DFT results

trigonal Ga₂PSb (P3m1), P3m1 order with 50% unlike pairs
functional: r2SCAN+D3(BJ)
remark: doubtful: it includes the strain energy of another functional's geometry
energy relative to the P3m1 ordering with 25% unlike pairs: 3.629 meV per atom

In2NP (P3m1), P3m1 order with 38% unlike pairs
functional: DFT-PBEsol
energy relative to the P3m1 ordering with 25% unlike pairs: 8.070 meV per atom